When Zr<sub>2</sub>Pd<sub>3</sub>Cu (P4mm) is calculated with r²SCAN, the DOS(E<sub>F</sub>) is 0.30 per eV per atom. We ran r²SCAN on Ba<sub>2</sub>Mg<sub>16</sub>Ga (R3m) and found that its DOS(E<sub>F</sub>) is 0.45 per eV per atom. When Ca3Pt7Cu2 (R-3m) is calculated with r²SCAN, the DOS(E<sub>F</sub>) is 0.55 per eV per atom. When NbV<sub>6</sub>Ru<sub>5</sub> (Cmmm) is calculated with r²SCAN, the DOS(E<sub>F</sub>) is 0.95 per eV per atom. We ran r²SCAN on NiZn<sub>5</sub> (P-62m) and found that its DOS(E<sub>F</sub>) is 0.30 per eV per atom. When CaLa2Rh (R-3m) is calculated with r²SCAN, the DOS(E<sub>F</sub>) is 0.95 per eV per atom. When Ag2Au2Zn (Cmc21) is calculated with r²SCAN, the DOS(E<sub>F</sub>) is 0.24 per eV per atom. We ran r²SCAN+rVV10 on TaTe2 (P63/mmc) and found that its DOS(E<sub>F</sub>) is 0.54 per eV per atom. We ran r²SCAN on MgIn<sub>6</sub>Sn<sub>5</sub> (Cmmm) and found that its DOS(E<sub>F</sub>) is 0.45 per eV per atom. We ran r²SCAN on CaRhSn<sub>2</sub> (Cmcm) and found that its DOS(E<sub>F</sub>) is 0.35 per eV per atom. We ran r²SCAN on CrNiAl12 (Amm2) and found that its DOS(E<sub>F</sub>) is 0.30 per eV per atom. We ran r²SCAN on Fe<sub>3</sub>GaAl<sub>2</sub> (Pmmm) and found that its DOS(E<sub>F</sub>) is 0.22 per eV per atom. We ran r²SCAN on EuNi5In (R-3m) and found that its DOS(E<sub>F</sub>) is 1.04 per eV per atom. We ran r²SCAN on CaRh<sub>2</sub>Ga<sub>2</sub>B (P4/mmm) and found that its DOS(E<sub>F</sub>) is 0.48 per eV per atom. When VFe3Si4 (R3) is calculated with r²SCAN, the DOS(E<sub>F</sub>) is 0.45 per eV per atom. When Ti<sub>3</sub>NTe (Cmcm) is calculated with r²SCAN, the DOS(E<sub>F</sub>) is 0.77 per eV per atom.